First-principles data

* PbSiAs2, 2D slab: DFT (PBEsol) (remark: doubtful) electron affinity 3.7 eV
* thallous iodide, 2D slab, under an in-plane biaxial strain of +6%: rev-vdW-DF2 electron affinity 2.9 eV
* Al2SeS, 2D slab: DFT (PBE) electron affinity 4.0 eV
* germanium(II) selenide, 2D slab: DFT (PBEsol) electron affinity 3.4 eV
* MoSSe, sheet: DFT (PBE) (remark: doubtful) electron affinity 4.5 eV
* In2SeS, 2D slab: r2SCAN meta-GGA (remark: doubtful) electron affinity 3.6 eV
* antimony tritelluride, 2D slab: DFT-LDA electron affinity 4.4 eV
* SnBiSbTe4, sheet: DFT (PBE) electron affinity 4.4 eV
* SnS2, sheet, +0.8% uniaxial strain along a shortest lattice vector: WC electron affinity 5.3 eV
* hafnium(IV) selenide, 2D slab: r2SCAN meta-GGA electron affinity 4.9 eV
* InGaS2, sheet, +3% uniaxial strain in its plane, at right angles to a shortest lattice vector, other dimensions held: DFT (PBEsol) (remark: doubtful) electron affinity 4.5 eV
* hafnium trisulphide, 2D slab, under an in-plane biaxial strain of +1.6%: DFT (PBE) electron affinity 4.9 eV